Simulation summary

- NbCoSi (space group F-43m): DFT (PBEsol) (remark: doubtful) static ε_r 33
- BaSrCa3O5 (space group Cm): DFT (PBEsol) static ε_r 30
- rhombohedral zinc hafnium oxide (ZnHfO3) (space group No. 161): r2SCAN+D3(BJ) static ε_r 26
- orthorhombic indium gallium phosphide (InGaP2) (space group No. 65), at 1.5 GPa: r2SCAN meta-GGA static ε_r 11